Q: What does DFT-r2SCAN give for brittle cleavage along a (111) sheet of Rh solutes occupying Ir lattice sites in cubic Ir (iridium) in Fm-3m, No. 225 (1 Rh per 4 primitive in-plane unit cells (planar density 3.91 × 10¹⁴ cm⁻²), electrically neutral cell, fracture plane between layers initially 2.22 Å apart) (remark: not checked against measurements)?
A: The change in the rigid work of separation per Rh atom (from the pure crystal's) is 0.01 eV, the peak traction (in rigid separation) is 41.8 GPa and the relative change in the peak traction (from the pure crystal's) is -1.5 %.